compound  space group  system  functional  remark  result  experiment
MoCo2B4  Immm  (001) surface, 18.5 Å film  DFT-PBEsol  -  surface formation energy 2.66 J/m2  -
fluorite-type CoSi2 (111)  Fm-3m, No. 225  15.5 Å thick film  DFT-PBEsol  doubtful: it includes the strain energy of another functional's geometry  surface formation energy 1.68 J/m2  -
Ti2SiGe  C2/m  (010) surface, 3.7 Å film  DFT (LDA)  -  density of states N(E) averaged over approximately EF ± 0.2 eV 1.653 states/eV per atom  -
trigonal TaMoN2  P-3m1, No. 164  -  DFT-PBE  -  density of states N(E) averaged over approximately EF ± 0.2 eV 0.385 states/eV per atom; mean magnitude of the group velocity on the Fermi surface 6.241 10⁵ m/s  -
SrCuO2  Cmcm  (001) surface, 8.0 Å film  DFT-PBE  -  ionisation energy 3.95 eV  -
In2Ga2AlP5  R3m  (11-20) surface, 4.0 Å film  DFT-r2SCAN  -  ionisation energy 5.87 eV  -
tetragonal La2Ni2In (100)  P4/mbm, No. 127  11.3 Å thick film  DFT-PBEsol  -  average distance from each atom to its closest neighbor 2.677 angstrom; distance between the top and bottom atomic planes of the slab 10.09 angstrom; shortest interatomic distance 2.434 angstrom  -
rhombohedral LuScNi2Sb2  R3m, No. 160  neutral vacant Lu site, 24-atom supercell, referenced to the pure elements  DFT-PBEsol  -  ΔEf 3.90 eV  -
tetragonal Cs2Li2BrCl3  P-4m2, No. 115  -  revPBE+D3(BJ)  -  average electron effective mass 0.41 m_e  -
β-SiC (110)  -  hydrogen-terminated film, 9.2 Å thick  DFT-r2SCAN  -  distance between the slab's top and bottom atomic planes, not counting H 7.670 angstrom; smallest separation between two non-hydrogen atoms 1.864 angstrom  -
GeCr2SiSe6  -  neutral vacant Cr site in a sheet, 30-atom supercell  DFT-PBE  -  height difference Δz between the highest and lowest atoms 3.581 angstrom; average nearest-neighbor outward relaxation at the defect site 0.232 angstrom; largest host-atom relaxation distance 0.249 angstrom  -
tetragonal Ir3Rh  I4/mmm, No. 139  neutral Rh on the Ir site (site 1 of 2), 32-atom supercell  DFT (LDA)  -  density of states N(E) averaged over approximately EF ± 0.4 eV 1.032 states/eV per atom  -
rhombohedral Ti3NiO6  R3, No. 146  Mg substituting for Ti (site 3 of 3), on 1 of 12 sublattice sites  DFT-PBE  -  lattice constant a 5.071 angstrom; c-axis lattice parameter 14.06 angstrom; mean dopant-site bond length (CN = 6) 2.111 angstrom; ΔV_atom/V_atom -0.018 %  -
Cr  Im-3m  -  DFT-PBE  doubtful  density of states N(E) averaged over approximately EF ± 0.4 eV 0.756 states/eV per atom  -
wurtzite InP  P63mc  (11-20) surface, 14.7 Å film  DFT-PBE  -  surface formation energy 0.52 J/m2  InP (F-43m): surface energy = 0.86 J/m² ((110) face, fracture surface energy)
cubic ordered IrAl0.75Ga0.25  Im-3m, No. 229  -  r2SCAN+rVV10  -  ΔE_mix vs. Pm-3m IrGa and Pm-3m IrAl 7.688 meV per atom  -